When Ti$_3$Mn$_3$IrRh$_2$Sn$_3$ (Imm2) is calculated with PET-OMat-S (machine-learned potential), the volume per atom is 15.0 Å^3/atom.
We ran AM05 on BaAgSn3 (I4mm) (remark: without LO-TO splitting) and found that its highest-frequency Γ mode without LO–TO splitting is 168 1/cm.
We ran DFT (PBEsol) on MgZr$_3$ (P6$_3$/mmc) and found that its volume per atom is 21.7 Å^3/atom.
When Ga$_4$PSb$_3$ (Cm) ((001)-plane biaxial strain: -2.4%, cell clamped out of plane) is calculated with DFT (PBEsol), the lowest zone-center optical phonon frequency (negative if imaginary) is 27.32 1/cm.
When GaAlN2 (Pmmn) (at 2 GPa) is calculated with DFT (PBEsol), the theoretical smallest valence-to-conduction band gap at the same k-point is 2.457 eV.
When LaPdSi (I4$_1$md) is calculated with OFR2, the theoretical bandgap is 0.00 eV.
When Rb$_3$LaCl$_6$ (R$\bar{3}$) is calculated with optPBE-vdW, the volume per atom is 37.8 Å^3/atom.
We ran r2SCAN meta-GGA on Cs$_4$Cu$_4$Te$_3$Se (Cm) (uniaxial strain ∥ [100]: -4.5%, transverse dimensions constant) and found that its strain energy is 6.151 meV/atom and its uniaxial stress σ (positive in tension) is -1.096 GPa.